formula & space group & method & result \\
\hline
Ca-Mg-Ag-Ga compound CaMgAg2Ga2 & #164 & r²SCAN & elastic stiffness constant C11 135 GPa; elastic stiffness constant C12 55.5 GPa; elastic stiffness constant C13 28.2 GPa; elastic stiffness constant C33 77.6 GPa; elastic stiffness constant C44 23.3 GPa; elastic stiffness constant C14 7.4 GPa \\
Cd3Cl2O2 & #14 & r²SCAN & elastic stiffness constant C46 -0.4 GPa \\
sodium hexachlorotitanate(III) & #14 & r²SCAN+U & elastic stiffness constant C44 11.6 GPa; elastic stiffness constant C55 8.9 GPa; elastic stiffness constant C66 15.3 GPa; elastic stiffness constant C15 -1.3 GPa; elastic stiffness constant C25 -2.5 GPa; elastic stiffness constant C35 4.8 GPa \\
Cl2GeS & #52 & r²SCAN+rVV10 & elastic stiffness constant C11 16.5 GPa; elastic stiffness constant C12 -0.7 GPa; elastic stiffness constant C13 1.4 GPa; elastic stiffness constant C22 19.3 GPa; elastic stiffness constant C23 8.1 GPa; elastic stiffness constant C33 15.1 GPa \\